Computed values

With r2SCAN meta-GGA, we obtain for Mg4SiGe3N8 (space group P1) a formation enthalpy of -0.89 eV per atom.